DFT results

B19 TiAu (No. 51) ((100) biaxial strain, ε = -3%) was studied in r2SCAN (remark: without LO-TO splitting), where its top zone-centre optical mode equals 239 cm^-1.
MgRuPdIn (F-43m) (-2.4% biaxial strain in the (111) plane, other dimensions held) was studied in HSE06, where its lowest zone-center optical phonon frequency (negative if imaginary) equals 175.3 cm^-1.
Within PET-OMAD-S (machine-learned potential), Ga2AlP2Sb (No. 119) is found to have a volume of 22.8 Å^3/atom.
Within rVV10, RaAl2Br6 (No. 146) is found to have a volume of 36.1 Å^3/atom.
Within HISS, BiSbO4 (bismuth antimonate) (No. 88) is found to have a lowest zone-center optical phonon frequency (negative if imaginary) of 63.75 cm^-1.
rutile VO2 (P42/mnm) (-1% uniaxial strain along [110]) was studied in r2SCAN, where its density of electronic states g(E) within roughly 0.2 eV on either side of the Fermi level equals 0.454 states/eV per atom, its DOS spin polarization near EF equals 100 %, its maximum local spin moment equals 0.966 μB, its ΔE vs. the undeformed cell equals 1.492 meV atom⁻¹ and its applied uniaxial stress (σ > 0 for tension) equals -4.945 GPa.
Within PET-OMat-S (machine-learned potential), Ni6AlSi (No. 123) is found to have a heat of formation of -0.45 eV/atom.
B2 LiHg was studied in PET-OMAD-S (machine-learned potential), where its isotropic shear modulus μ (Hill approximation) equals 16.74 GPa, its modulus of elasticity (Hill average) equals 43.76 GPa, its C11 equals 45.55 GPa, its C12 equals 33.97 GPa, its C44 equals 32.85 GPa and its Poisson's ratio (Voigt–Reuss–Hill average) equals 0.307.
Within HSE06, ZnTe (zinc telluride) (No. 186) (at a pressure of 2 GPa) is found to have a relative volume variation of -3.794 %.
HfTiNbN3 (No. 107) (at a pressure of 1.5 GPa) was studied in HSE06, where its density of electronic states g(E) within roughly 0.2 eV on either side of the Fermi level equals 0.249 states/eV per atom.
Within PET-OMat-S (machine-learned potential), Mo2Pt3Ni (No. 187) is found to have an isotropic shear modulus μ (Hill approximation) of 64.24 GPa, a modulus of elasticity (Hill average) of 176.1 GPa, a C11 of 287.9 GPa, a C12 of 208.2 GPa, a C13 of 167.0 GPa and a C33 of 383.5 GPa.
Sr2AsBr (No. 166) ((0001) biaxial strain, ε = +1.2%) was studied in mBEEF, where its ΔE vs. the undeformed cell equals 1.696 meV atom⁻¹ and its mean biaxial stress (tension positive) equals 0.793 GPa.
Within PET-OMat-S+D3(BJ) (machine-learned potential), AuAsSe4 (No. 2) is found to have a bulk modulus K of 18 GPa.
Within SevenNet-l3i5 (machine-learned potential), V3W (No. 123) is found to have a heat of formation of -0.09 eV/atom.
Within HSE06, Cd5S2Se3 (No. 44) is found to have a theoretical VBM–CBM gap of 1.66 eV.
Within PET-OMAD-S (machine-learned potential), Mo3C2P (No. 155) is found to have a bulk modulus K of 292 GPa.
SrAgSn (Imm2) was studied in PET-OMAD-S (machine-learned potential) (remark: without LO-TO splitting), where its top zone-centre optical mode equals 148 cm^-1.
Ca2Rh3In (No. 166) was studied in rVV10, where its density of electronic states g(E) within roughly 0.2 eV on either side of the Fermi level equals 0.721 states/eV per atom.
Within PET-OMat-S (machine-learned potential), Co3Ga2Ge2 (Immm) is found to have a lowest zone-center optical phonon frequency (negative if imaginary) of 93.47 cm^-1.
Within r2SCAN, EuScZn4 (No. 47) is found to have a bulk modulus K of 60 GPa.
Sr3GaPO3 (No. 194) was studied in mTASK, where its CBM effective mass equals 0.36 m₀.
Ni3C (nickel carbide) (No. 167) ((10-10) biaxial strain, ε = -1%) was studied in r2SCAN, where its lowest zone-center optical phonon frequency (negative if imaginary) equals 131.4 cm^-1.
Ga5P4Sb (R3m) was studied in GW (G₀W₀@r2SCAN), where its theoretical min. direct gap equals 0.839 eV.
MgCdSi2P4 (No. 82) ((001) biaxial strain, ε = +2.4%) was studied in PBEsol (remark: without LO-TO splitting), where its top zone-centre optical mode equals 473 cm^-1.
Al8P5Sb3 (No. 6) ((010) biaxial strain, ε = +1.5%) was studied in HSE06, where its theoretical VBM–CBM gap equals 0.97 eV.
Within HSE06, KRb2Cu3P2 (No. 166) is found to have a volume of 26.0 Å^3/atom.
Within HSE06, InBPSb (No. 25) (remark: without LO-TO splitting) is found to have a top zone-centre optical mode of 791 cm^-1.
CsLiZnSe2 (No. 119) was studied in r2SCAN, where its theoretical VBM–CBM gap equals 2.52 eV.
Within PBEsol, Si5C4Ge (No. 82) (remark: without LO-TO splitting) is found to have a top zone-centre optical mode of 770 cm^-1.
Within HSE06, CdS (cadmium(II) sulfide) (No. 160) is found to have a theoretical VBM–CBM gap of 2.21 eV. When CdS (phase not stated) is measured, the band gap is 2.4 eV (direct, bulk).
Within r2SCAN, GaAl3SbAs3 (No. 160) (under uniaxial strain of -3.6% in the [1-100] direction) is found to have a length of lattice vector a of 4.000 Å, a c-axis length of 40.39 Å, a density of 4.324 g/cc, an avg. NN distance rNN of 2.463 Å, a d_min(As–first shell) of 2.446 Å and a d_max from As to its first coordination shell of 2.482 Å.
RePd8 (No. 139) was studied in r2SCAN+rVV10, where its density of electronic states g(E) within roughly 0.2 eV on either side of the Fermi level equals 0.925 states/eV per atom.